{"compound": "Hf3NiGe3", "space_group": "C2/m, No. 12", "method": "r2SCAN", "shear elastic modulus [GPa]": 80, "Young's modulus E [GPa]": 205}
{"compound": "AgGe3Te4", "space_group": "Pm, No. 6", "method": "r2SCAN", "shear elastic modulus [GPa]": 14, "Young's modulus E [GPa]": 38}
{"compound": "Hf3Zn11", "space_group": "Cmmm, No. 65", "method": "r2SCAN", "shear elastic modulus [GPa]": 51, "Young's modulus E [GPa]": 132}
{"compound": "Sc16GaGe7Se32", "space_group": "P-43m, No. 215", "method": "PBEsol", "shear elastic modulus [GPa]": 10, "Young's modulus E [GPa]": 29}
{"compound": "CrB-type HfAl", "space_group": "Cmcm, No. 63", "method": "r2SCAN", "shear elastic modulus [GPa]": 82, "Young's modulus E [GPa]": 201}
{"compound": "V3Fe4Ga", "space_group": "R-3m", "method": "r2SCAN", "shear elastic modulus [GPa]": 84, "Young's modulus E [GPa]": 207}
{"compound": "orthorhombic LaGaO3", "method": "r2SCAN", "shear elastic modulus [GPa]": 89, "Young's modulus E [GPa]": 229}
{"compound": "Ca5Cu2N4", "space_group": "P4/ncc, No. 130", "method": "r2SCAN", "shear elastic modulus [GPa]": 35, "Young's modulus E [GPa]": 90}
{"compound": "In8As7N", "space_group": "F-43m", "method": "r2SCAN+rVV10", "shear elastic modulus [GPa]": 27, "Young's modulus E [GPa]": 71}
{"compound": "Mn24Fe5", "space_group": "Fmm2, No. 42", "method": "r2SCAN", "shear elastic modulus [GPa]": 45, "Young's modulus E [GPa]": 111}
{"compound": "Ga24ReB7N32", "space_group": "P1", "method": "r2SCAN", "shear elastic modulus [GPa]": 115, "Young's modulus E [GPa]": 289}
{"compound": "DyBiSe3", "space_group": "Pnma, No. 62", "method": "r2SCAN+rVV10", "shear elastic modulus [GPa]": 24, "Young's modulus E [GPa]": 61}
{"compound": "Sr4Cu2O7", "space_group": "C2/m, No. 12", "method": "r2SCAN+U", "shear elastic modulus [GPa]": 53, "Young's modulus E [GPa]": 137}
{"compound": "BiCu3Ni4O12", "space_group": "Im-3", "method": "r2SCAN", "shear elastic modulus [GPa]": 96, "Young's modulus E [GPa]": 251}
{"compound": "BiInTe2", "space_group": "R-3m, No. 166", "method": "r2SCAN+rVV10", "shear elastic modulus [GPa]": 24, "Young's modulus E [GPa]": 60}
{"compound": "arsenopyrite-type RuSbS", "method": "r2SCAN+rVV10", "shear elastic modulus [GPa]": 99, "Young's modulus E [GPa]": 243}
{"compound": "PtIn16Ga15Sb32", "space_group": "I-4m2, No. 119", "method": "r2SCAN+rVV10", "shear elastic modulus [GPa]": 23, "Young's modulus E [GPa]": 60}
{"compound": "Ca2Nd2NiMnO8", "space_group": "P21", "method": "r2SCAN", "shear elastic modulus [GPa]": 63, "Young's modulus E [GPa]": 166}
{"compound": "K2Mo3O10", "space_group": "C2/c", "method": "r2SCAN", "shear elastic modulus [GPa]": 10, "Young's modulus E [GPa]": 27}
{"compound": "Zr2Ni2In", "space_group": "P4/mbm, No. 127", "method": "r2SCAN", "shear elastic modulus [GPa]": 65, "Young's modulus E [GPa]": 168}
{"compound": "TaPd6Ag", "space_group": "P4/mmm, No. 123", "method": "r2SCAN", "shear elastic modulus [GPa]": 64, "Young's modulus E [GPa]": 172}
{"compound": "BaNiSi", "space_group": "P21/c, No. 14", "method": "r2SCAN", "shear elastic modulus [GPa]": 23, "Young's modulus E [GPa]": 58}
{"compound": "Hg4SeS3", "space_group": "P3121, No. 152", "method": "r2SCAN", "shear elastic modulus [GPa]": 11, "Young's modulus E [GPa]": 27}
{"compound": "Sr6Nb2O11", "space_group": "P1, No. 1", "method": "r2SCAN", "shear elastic modulus [GPa]": 49, "Young's modulus E [GPa]": 127}
{"compound": "Ca3Sb2Te2S4", "space_group": "R-3m, No. 166", "method": "r2SCAN+rVV10", "shear elastic modulus [GPa]": 25, "Young's modulus E [GPa]": 63}
{"compound": "Na5TlF8", "space_group": "Immm, No. 71", "method": "r2SCAN+rVV10", "shear elastic modulus [GPa]": 20, "Young's modulus E [GPa]": 49}
{"compound": "Ca8Zn4Ge5Si3O28", "space_group": "P1, No. 1", "method": "r2SCAN+rVV10", "shear elastic modulus [GPa]": 44, "Young's modulus E [GPa]": 113}
{"compound": "Zn(C4H6N2)(HPO3)", "space_group": "P212121, No. 19", "method": "r2SCAN+rVV10", "shear elastic modulus [GPa]": 9, "Young's modulus E [GPa]": 24}
{"compound": "Na7Sr8CaMn8H48", "space_group": "F222, No. 22", "method": "r2SCAN", "shear elastic modulus [GPa]": 23, "Young's modulus E [GPa]": 58}
{"compound": "HgCd2Te2Se", "space_group": "Cm, No. 8", "method": "r2SCAN+rVV10", "shear elastic modulus [GPa]": 14, "Young's modulus E [GPa]": 37}
{"compound": "Rb3TlAu6Se5", "space_group": "P-62c, No. 190", "method": "r2SCAN+rVV10", "shear elastic modulus [GPa]": 7, "Young's modulus E [GPa]": 19}
{"compound": "RbAg3Cd2", "space_group": "P6/mmm", "method": "r2SCAN", "shear elastic modulus [GPa]": 18, "Young's modulus E [GPa]": 48}